Simulation summary

PBEsol predicts that tetragonal Al2NiCoIr2Zr2 (P-4m2, No. 115) has a net spin moment of 0.1 μB per atom.
r2SCAN predicts that a (110) slab of AlRhFeHf (thickness ~9 Å, In replacing the outermost Al atoms) has a net spin moment of 0.2 μB per atom.
PBEsol predicts that a hexagonal CrTiAs(10-10) slab (P-62m, No. 189) (11.4 Å thick layer) has a net spin moment of 0.3 μB per atom.
r2SCAN gives orthorhombic Co2Fe3Mn (Cmmm, No. 65) a net spin moment of 2.5 μB per atom.